DFT results

RPBE//rev-vdW-DF2 predicts that the reaction TiSi2(s) + SiCl4(g) → 3 Si(s) + TiCl4(g) (remark: this method missed its lab check, putting depositions too far uphill) has an electronic energy change of the reaction, ΔE of -0.36 eV, a Gibbs free energy change at 200 °C for gaseous reactants and products each at 1 bar of -0.43 eV, a Gibbs free energy change at 300 °C for gaseous reactants and products each at 1 bar of -0.45 eV and a Gibbs free energy change at 400 °C for gaseous reactants and products each at 1 bar of -0.47 eV. rev-vdW-DF2 predicts that the reaction Mo(CH2CHCH2)Cp(CO)2(g) + 14/3 O3(g) → Mo(s) + 6 CO2(g) + 4 CO(g) + 5 H2(g) (remark: this method missed its lab check, putting depositions too far uphill) has an electronic energy change of the reaction, ΔE of -29.67 eV, a Gibbs free energy change at 200 °C for gaseous reactants and products each at 1 bar of -36.52 eV, a Gibbs free energy change at 300 °C for gaseous reactants and products each at 1 bar of -37.77 eV and a Gibbs free energy change at 400 °C for gaseous reactants and products each at 1 bar of -39.01 eV. rev-vdW-DF2 predicts that the reaction Ru(PF3)5(g) + 15 H2O(g) → Ru(s) + 15/2 O2(g) + 5 PH3(g) + 15 HF(g) (remark: this method missed its lab check, putting depositions too far uphill) has an electronic energy change of the reaction, ΔE of 45.68 eV, a Gibbs free energy change at 200 °C for gaseous reactants and products each at 1 bar of 35.69 eV, a Gibbs free energy change at 300 °C for gaseous reactants and products each at 1 bar of 34.01 eV and a Gibbs free energy change at 400 °C for gaseous reactants and products each at 1 bar of 32.32 eV. r2SCAN+rVV10//rev-vdW-DF2 predicts that the reaction 3 RhCp(CO)2(g) + 2 Si2H6(g) → Rh3Si4(s) + 3 CpH(g) + 6 CO(g) + 9/2 H2(g) (remark: this method missed its lab check, putting depositions too far uphill) has an electronic energy change of the reaction, ΔE of -1.75 eV, a Gibbs free energy change at 200 °C for gaseous reactants and products each at 1 bar of -6.99 eV, a Gibbs free energy change at 300 °C for gaseous reactants and products each at 1 bar of -8.01 eV and a Gibbs free energy change at 400 °C for gaseous reactants and products each at 1 bar of -9.01 eV.